DFT results

Cd3Mg3Te2Se4(201) [P-4m2]
functional: r²SCAN+rVV10
specific surface energy: 0.55 J/m2

IrVZr(102) [Amm2]
functional: r2SCAN
specific surface energy: 2.59 J/m2

VZr2YO8(001) [I-42m]
functional: r2SCAN
specific surface energy: 0.93 J/m2

GaNbSi(010) [Fdd2]
functional: r2SCAN
specific surface energy: 1.93 J/m2